First-principles data

surface step IrCl(CO)3* + Zn* → Ir(CO)3* + ZnCl* on an Ir(111) slab carrying 15.5 preadsorbed Zn atoms per nm², 1.03 nm² of surface per periodic cell | r2SCAN+rVV10//rev-vdW-DF2 (remark: the same calculation in rev-vdW-DF2 missed its lab check on clean surfaces' barriers; it may split as it lands; the barrier may be too low, as DFT didn't follow the whole path; DFT didn't follow the whole path) | barrier height from the separately adsorbed reactants: 0.25 eV
MoI4* + H* → MoI3* + HI* on Si-terminated tetragonal MoSi2(112) at a precoverage of 7.3 H/nm², 1.24 nm² of surface per periodic cell | RPBE//rev-vdW-DF2 (remark: the surface itself rearranges; the layer rearranges into a higher form than its reference, and a lower one may exist; it may split as it lands; only an estimate, as no saddle converged) | barrier height from the separately adsorbed reactants: 1.92 eV
reaction SiCl* + H* → HCl* + Si* on Ni/Si-terminated NiSi(010) (axes b < a < c) | rev-vdW-DF2 (remark: this method missed its lab check; only an estimate, as no saddle converged; the top lies below the separated reactants or products) | barrier height from the separately adsorbed reactants: 1.46 eV
reaction Mo(CH2CHCH2)Cp(CO)2* + H* → Mo(CH2CHCH2)(CO)2* + CpH* on Mo(321) precovered with 10.8 H per nm², 1.67 nm² of surface per periodic cell | r2SCAN+rVV10//rev-vdW-DF2 (remark: the same calculation in rev-vdW-DF2 missed its lab check on clean surfaces' barriers; an adsorbate's ring lies on the surface, and has nearly left its metal; the barrier may be too high, as the path starts above the reactants' lowest state; a lower path, on which other bonds change too, may exist; the barrier may be too low, as DFT didn't follow the whole path; DFT didn't follow the whole path) | barrier height from the separately adsorbed reactants: 2.15 eV
the reaction Pt(MeCp)* + O* → Pt* + cyclo[C(CH3)(O)CHCHCHCH]* on Pt(111) | optB88-vdW//rev-vdW-DF2 (remark: the same calculation in rev-vdW-DF2 missed its lab check; the saddle is only one stage's, and another may be higher; the barrier may be too low, as DFT didn't follow the whole path; DFT didn't follow the whole path) | barrier height from the separately adsorbed reactants: 1.30 eV
the reaction Rh(Cp)* + O* → Rh* + cyclo[CH(O)CHCHCHCH]* on Rh(100) | optB88-vdW//rev-vdW-DF2 (remark: the same calculation in rev-vdW-DF2 missed its lab check) | barrier height from the separately adsorbed reactants: 1.88 eV
WCl6* + Si* → WCl5* + SiCl* at the Si-terminated (112) facet of tetragonal WSi2 with 14.5 Si per nm² already preadsorbed, 1.24 nm² of surface per periodic cell | RPBE//rev-vdW-DF2 (remark: the layer rearranges into a lower form than its reference; an adsorbed state may be short-lived; the surface itself rearranges; the search may have missed a lower arrangement of the layer) | barrier height from the separately adsorbed reactants: 1.12 eV
Si2H6* + Cl* → SiH3SiH2* + HCl* on the Si-terminated TiSi(210) surface (b < c < a) | RPBE//rev-vdW-DF2 (remark: an adsorbate has partly split; only an estimate, as no saddle converged) | barrier height from the separately adsorbed reactants: 1.31 eV
the reaction Si2H6* + Br* → SiH3SiH2* + HBr* on Si-terminated HfSi(210) (axes b < c < a) | RPBE//rev-vdW-DF2 (remark: an adsorbate has partly split) | barrier height from the separately adsorbed reactants: 1.84 eV
reaction H2* + F* → HF* + H* on Ru(0001) precovered with 11.8 F per nm², 1.02 nm² of surface per periodic cell | rev-vdW-DF2 (remark: this method missed its lab check on clean surfaces' barriers) | barrier height from the separately adsorbed reactants: 0.63 eV
reaction ZrCpCl3* + H* → ZrCl3* + CpH* on Al-terminated D023-ZrAl3(110) | optB88-vdW//rev-vdW-DF2 (remark: the same calculation in rev-vdW-DF2 missed its lab check; only an estimate, as no saddle converged) | barrier height from the separately adsorbed reactants: 1.86 eV
surface step Ti(CH3)2* + H* → Ti(CH3)* + CH4* on the Si/Ti-terminated (131) surface of C54 TiSi2, indexed with a < b < c | rev-vdW-DF2 (remark: this method missed its lab check; the saddle is only one stage's, and another may be higher; DFT didn't follow the whole path) | barrier height from the separately adsorbed reactants: 1.36 eV